crystal; symmetry; case; theory; remark; result
silica; -; (0001) thin film, film thickness ~7 Å; DFT-PBEsol; -; ionization potential 8.45 eV
hcp yttrium; P63/mmc; (10-10)-oriented surface, 18.7-Å-thick slab; DFT-r2SCAN; -; density of states within about 0.2 eV of the Fermi energy 1.798 states/eV per atom
PtPdGeSi; Pmc21; neutral Ge vacancy, 32-atom cell; DFT-PBEsol; -; density of states within about 0.4 eV of the Fermi energy 0.255 states/eV per atom
Hf2WTiC4; C2/m; (010) surface, 7.9 Å film; DFT-PBE; -; surface formation energy 3.10 J/m²
hcp Cd; P63/mmc; In substituting for Cd, 1 in 36; PET-MAD-S 1.6 (machine-learned potential); -; substitution energy 0.17 eV
tetragonal YLuB4C4; P4/m; -; DFT-r2SCAN; -; "density 5.926 g cm⁻³; mean nearest-neighbour (NN) spacing 1.743 angstrom; a-axis length 5.318 angstrom; unit cell dimension c 3.519 angstrom; average distance from Y to its 16 nearest neighbors 2.690 angstrom; average distance from Lu to its 16 nearest neighbors 2.682 angstrom"
rhombohedral Ga2PSb; R3m; (11-20)-oriented surface, 4.0-Å-thick slab; DFT-PBE; doubtful: it includes the strain energy of another functional's geometry; surface formation energy 0.35 J/m²
orthorhombic Ag3CuAu2In2; Pmm2; -; DFT-PBEsol; doubtful; volume per atom 17.6 Å3/atom